[HSE12] TiAl (Fd-3m): DOS within ~0.2 eV of EF = 0.487 states/eV per atom, spin polarisation in the vicinity of the Fermi level = -44.80 %, maximum atom-resolved spin moment = 1.567 Bohr magnetons